With HSE06+D3(BJ), we obtain for substitutional Bi on the Se site (site 4 of 4) in SnPtSe4 (P-3m1, trigonal) (on 1 of 24 sublattice sites) a N(E) within ~0.4 eV of EF of 0.191 states/eV per atom. Calculations on BaHfAs2 (R-3m, rhombohedral) with HSE06 hybrid DFT yield a N(E) within ~0.4 eV of EF of 0.107 states/eV per atom. Calculations on neutral Ni on the Y site in YNiGa (Pnma, orthorhombic) (cell size N_atoms = 24) with HISS yield a N(E) within ~0.4 eV of EF of 0.448 states/eV per atom. With r2SCAN meta-GGA, we obtain for a neutral missing Ir atom (11-fold site) in ZrIr (P2_1/m, monoclinic) (cell size N_atoms = 32) a N(E) within ~0.4 eV of EF of 0.443 states/eV per atom.